DFT results

Compound, Symmetry, Theory, Average distance from the Co site to its 6 nearest neighbors [Å]
AlCoCa2O6, "C2/m, no. 12", r2SCAN, 1.852